Computed values

When Pt₂CuB in P3̄m1, no. 164 is calculated with SevenNet-0 (machine-learned potential) (remark: doubtful: it relaxed to a cell whose proportions differ from the given one's by over 8%; without LO-TO splitting), the ω_max(Γ) is 436 cm^-1.
When RbAu₃Si in R3m, no. 160 (biaxially strained by +1.5% in the (112̄0) plane) is calculated with LDA, the strain energy is 2.084 meV/atom and the mean biaxial stress (tension positive) is 1.104 GPa.
We ran PET-MAD-S 1.6+D3(BJ) (machine-learned potential) on MoBr6 in P-31m and found that its frequency of the lowest Γ-point optical mode (negative values denote imaginary frequencies) is 46.20 cm^-1.
When MoPt₃Al₂ in P4/mmm, no. 123 is calculated with PET-OMat-S (machine-learned potential), the C44 is 82.17 GPa, the ν_VRH is 0.328, the longitudinal acoustic velocity (polycrystalline average) is 4.774 km/s, the transverse sound velocity v_t of the polycrystalline aggregate is 2.413 km/s and the Θ_D (elastic) is 327.5 K.